According to DFT-r2SCAN, U6Ni (I4/mcm) has a real permittivity ε′ at 633 nm of -13 and an imaginary part of the dielectric constant at a wavelength of 633 nm of 41.